## Si-O hydrolysis of Si(OH)$_3$-OGa(OH)$_2$(H$_2$O) (Ga silicate cluster) aided by H$_3$PO$_4$(aq), 1 M etchant, 3 more waters treated explicitly, associative channel
PBE0-D3(BJ)/SMD//B3LYP-D4 results
remark: this method missed its lab check; includes the metal's uptake of water; the metal may hold too few waters; forms with a further bridge, which can be much lower, were left out
ΔG(separated reactants → reactant complex) at 25 °C: -32.9 kJ/mol
relative Gibbs energy of intermediate 1 (adduct, 25 °C, separated reactants = 0): 35.6 kJ/mol
G(TS2, 2 H transfers) − G(separated reactants) at 25 °C: 39.7 kJ/mol
G(INT2, adduct) − G(separated reactants) at 25 °C: 46.3 kJ/mol
free energy at 25 °C of the third activated complex (2 hydrogen transfers) with the separated reactants taken as zero: 49.8 kJ/mol
G$_{rel}$ of the 3rd intermediate (adduct, T = 25 °C, zero at isolated reactants): 39.5 kJ/mol

## non-crystalline In–Ga–Zn oxide with [In]:[Ga]:[Zn] = 2:1:1, O atom (bonded to 1 In, 1 Ga and 1 Zn; 3.32 Å from the defect) at interstitial H (charge -1; as a hydroxyl; nearest metals Ga at 2.4 Å, In at 2.7 Å, In at 2.9 Å, Zn at 2.9 Å and In at 3.1 Å)
r2SCAN meta-GGA results
remark: not checked against measurements; a learned potential made the glass; the structure isn't a minimum in HSE06; it may ionize in a larger cell; metals trap two of the electrons, and in HSE06 such forms are almost never as stable as charge +1; includes a lasting rearrangement of the glass; without the cell's charged background, about 0.2 eV higher per unit of positive charge; with the core hole its sign may differ
ΔE$_B$(O 1s, initial state) with respect to the pristine-film O average: -0.71 eV
initial-state oxygen 1s core-electron binding energy minus that of the same atom without the defect: -0.49 eV

## gaseous Ru(NMe2), name: (dimethylamido)ruthenium
PBE0-D3(BJ)//ωB97X-D3(BJ) results
remark: the doublet is spin-contaminated, so the true gap may differ much
ΔE$_{elec}$ (doublet − quartet): 0.46 eV

## isolated neutral O–Ne diatomic system, lowest electronic state found, relative to the separated-atom limit
scalar-relativistic LDA results
remark: not checked against measurements
pair interaction energy at an interatomic distance of 0.07 Å: 10403.6 eV
pair interaction energy at an interatomic distance of 0.1 Å: 6180.6 eV
pair interaction energy at an interatomic distance of 0.125 Å: 4330.1 eV
pair interaction energy at an interatomic distance of 0.15 Å: 3181.9 eV
pair interaction energy at an interatomic distance of 0.2 Å: 1914.5 eV
pair interaction energy at an interatomic distance of 0.25 Å: 1256.8 eV

## hydroxylated α-Al2O3(0001), with 15.3 bridging OH per nm², Ga atom (bonded to 3 Cl, and to O of the surface) of intact adsorbed GaCl3, coverage 0.73 per nm²
HSE06 ΔSCF on r2SCAN+rVV10 geometries results
remark: its lab check passed, but had no case like this; its calibration, in a metal, may not carry over
Ga 2p3/2 binding energy (referenced to the vacuum level of the adsorbate-free surface, calibrated to one measured line): 1123.27 eV

## reactant complex of the gas-phase reaction HfCpCl3 + Si(OH)3(Si(OH)3) → Hf(Si(OH)3)CpCl2 + SiCl(OH)3, singlet; second reactant: a molecular model of an oxygen vacancy, which is an Si-Si bond; surface modeled: silica
PW6B95-D3(BJ)//ωB97X-D3(BJ) results
remark: not checked against measurements
enthalpy at 298 K with respect to the infinitely separated reactants: -111.1 kJ/mol

## B1 MgO with 4 substitutional Be on the Mg sublattice per 16-formula-unit supercell, one special quasirandom structure, (001) epitaxial film, biaxial misfit strain +1%, P1
DD-PBE0 on r2SCAN+rVV10 geometries results
remark: not checked against measurements
computed energy gap: 7.81 eV

## δ-Pd2Al3 (P-3m1)
GGA-PBEsol results
unit-cell parameter a: 4.206 angstrom
unit-cell edge length c: 5.1489 angstrom
lab value: a = 4.216, c = 5.166 Å (hexagonal, X-ray diffraction)